Computed values

[DFT-PBEsol] CrGeMnV (space group #216), -3.6% uniaxial strain along [110], other dimensions held (remark: doubtful): mean nearest-neighbour distance = 2.431 Å, shortest bond length from Cr to its first coordination sphere = 2.434 Å, maximum first-shell bond length around chromium = 2.495 Å
[HSE06+D3] Ga3InSe2Te2 (space group #8), -3% uniaxial strain along [010], other dimensions held: mean nearest-neighbour distance = 2.532 Å, shortest bond length from Ga to its first coordination sphere = 2.477 Å, maximum first-shell bond length around gallium = 2.615 Å
[DFT-r2SCAN] CoNiSi3V (space group #160), +2.25% uniaxial strain along [1-100], other dimensions held: mean nearest-neighbour distance = 2.328 Å, shortest bond length from Si to its first coordination sphere = 2.321 Å, maximum first-shell bond length around silicon = 2.706 Å
[DFT-r2SCAN] HfZnBi (space group I4/mmm), +4.5% shear strain between [110] and [001]: mean nearest-neighbour distance = 2.905 Å, shortest bond length from Hf to its first coordination sphere = 2.891 Å, maximum first-shell bond length around hafnium = 3.148 Å
[DFT-HSE06] F6MgZr (space group #123), +2.4% biaxial strain in the (001) plane, other dimensions held: mean nearest-neighbour distance = 2.018 Å, shortest bond length from Mg to its first coordination sphere = 2.082 Å, maximum first-shell bond length around magnesium = 2.152 Å
[DFT-PBEsol] FeGeRh2 (space group #225), on the lattice of FeCo2Ge: mean nearest-neighbour distance = 2.453 Å, mean distance d_avg of the 8 nearest atoms from the Rh site = 2.453 Å
[DFT-PBEsol] GaHfN4Zr2 (space group #10), on the lattice of ScHfZr2N4: mean nearest-neighbour distance = 2.220 Å, mean distance d_avg of the 6 nearest atoms from the Ga site = 2.184 Å
[DFT-PBEsol] CoGdSn2 (space group #65), on the lattice of GdCoGa2: mean nearest-neighbour distance = 2.500 Å, average first-shell bond length around the Sn site = 2.430 Å
[DFT-PBEsol] SrTiO3 (space group Amm2), on the lattice of BaTiO3: mean nearest-neighbour distance = 2.034 Å, mean distance d_avg of the 12 nearest atoms from the Sr site = 2.834 Å
[DFT-PBEsol] α-Fe, -2.4% uniaxial strain along [111], other dimensions held: mean nearest-neighbour distance = 2.354 Å, shortest bond length from Fe to its first coordination sphere = 2.354 Å, maximum first-shell bond length around iron = 2.405 Å
[DFT-PBEsol] FeOPdTe (space group #59), spins up-down-up-down: mean nearest-neighbour distance = 2.328 Å
[DFT-PBEsol] Co3Y4Zn (space group #25), +1% biaxial strain in the (010) plane, other dimensions held: mean nearest-neighbour distance = 2.598 Å, shortest bond length from Y to its first coordination sphere = 2.782 Å, maximum first-shell bond length around yttrium = 3.222 Å
[DFT-r2SCAN] PbSO3 (space group P21/m), +2.4% shear strain between [010] and [100]: mean nearest-neighbour distance = 1.741 Å, shortest bond length from S to its first coordination sphere = 1.530 Å, maximum first-shell bond length around sulfur = 1.542 Å
[DFT-r2SCAN] C2TiZr2 (space group #71), on the lattice of HfZr2C2: mean nearest-neighbour distance = 2.292 Å, mean distance d_avg of the 4 nearest atoms from the Ti site = 2.291 Å
[DFT-PBEsol] HLaS (space group #187), on the lattice of YSH: mean nearest-neighbour distance = 2.365 Å, mean distance d_avg of the 3 nearest atoms from the La site = 2.137 Å
[DFT-r2SCAN] CN2V3W (space group #44), +2.4% biaxial strain in the (010) plane, other dimensions held: mean nearest-neighbour distance = 2.061 Å, shortest bond length from N to its first coordination sphere = 2.072 Å, maximum first-shell bond length around nitrogen = 2.175 Å
[DFT-r2SCAN] S3Se3Sn4Zn2 (space group #12), on the lattice of Pb4Zn2S3Se3: mean nearest-neighbour distance = 2.718 Å, mean distance d_avg of the 6 nearest atoms from the Sn site = 3.002 Å
[DFT-r2SCAN] Al3Co3Ti2 (space group #166), on the lattice of Ti2Al3Pt3: mean nearest-neighbour distance = 2.561 Å, mean distance d_avg of the 12 nearest atoms from the Co site = 2.705 Å
[DFT-HSE06] BiGaO6W (space group #149) (remark: doubtful: two programs disagree under PBEsol): mean nearest-neighbour distance = 1.976 Å, mean distance d_avg of the 6 nearest atoms from the W site = 1.918 Å
[r2SCAN+D3(BJ)] NiS2 (space group #186), -3.6% uniaxial strain along [11-20], other dimensions held: mean nearest-neighbour distance = 2.222 Å, shortest bond length from S to its first coordination sphere = 2.221 Å, maximum first-shell bond length around sulfur = 2.241 Å
[DFT-r2SCAN] Fe3O7P (space group #160), on the lattice of Ni3PO7: mean nearest-neighbour distance = 1.687 Å, mean distance d_avg of the 5 nearest atoms from the Fe site = 1.901 Å
[DFT-r2SCAN] BMo2 (space group #140), on the lattice of Mn2B: mean nearest-neighbour distance = 2.102 Å, mean distance d_avg of the 15 nearest atoms from the Mo site = 2.448 Å
[DFT-r2SCAN] CN2Nb2W2 (space group #44), on the lattice of Nb2Cr2CN2: mean nearest-neighbour distance = 2.110 Å, average first-shell bond length around the W site = 2.149 Å
[DFT-PBEsol] NaMgSb (space group P4/nmm), +2% uniaxial strain along [110], other dimensions held: mean nearest-neighbour distance = 2.991 Å, shortest bond length from Na to its first coordination sphere = 3.177 Å, maximum first-shell bond length around sodium = 3.978 Å